{"compound": "Ti4NiCu", "space_group": "P4/mmm", "method": "HSE06", "density of states within about 0.4 eV of the Fermi level [states/eV per atom]": 0.507}